First-principles data

[DFT-r2SCAN] interstitial H in the near-interface region of the Al2O3/Al0.25Ga0.75N(0001) system, 4.6 Å into the Al0.25Ga0.75N from interface 1, the Ga face, (0001), of Al0.25Ga0.75N against Al2O3, bonded to 1 N at charge +1, bonded to 1 Al + 2 Ga at charge -1 (remark: one site in one model; a metastable level in HSE06; the H stays a proton, with its electrons on the stack's own atoms; its depth differs with its charge; the same calculation in HSE06 missed its lab check): 0/-1 CTL relative to the Al0.25Ga0.75N VBM = 1.55 eV
[HISS] interstitial H at the interfaces of Si3N4 on both polar surfaces of Al0.25Ga0.75N, 1.7 Å into the amorphous Si3N4 from interface 1, the metal face, (0001), of Al0.25Ga0.75N against Si3N4, bonded to 1 N at charge +1, bonded to 1 Ga at charge -1 (remark: one site in one model; a metastable level in HSE06; the H stays a proton, with its electrons on the stack's own atoms; the same calculation in HSE06 missed its lab check): 0/-1 CTL relative to the Al0.25Ga0.75N VBM = 3.07 eV
[TASK] Ga dangling bond (backed by three N) with Si in place of the Ga near the interface of SiO2 on the polar faces of Al0.25Ga0.75N, cation-polar (0001) Al0.25Ga0.75N/SiO2 interface #1, site 0.6 Å into Al0.25Ga0.75N (remark: one site in one model; the same calculation in HSE06 missed its lab check): +1/0 CTL relative to the Al0.25Ga0.75N VBM = 2.71 eV
[DFT-HSE06] vacant N site close to the coherent, pseudomorphic Al0.25Ga0.75N/GaN(0001) interface, 3.5 Å inside Al0.25Ga0.75N, measured from interface 1 with the Ga-polar (0001) face of GaN, bonded to 1 Al and 3 Ga (remark: one site in one model; one charge is only metastable; this method missed its lab check): 0/-1 CTL relative to the Al0.25Ga0.75N VBM = 3.57 eV, trap depth below the Al0.25Ga0.75N conduction band edge, 0/-1 transition = 0.14 eV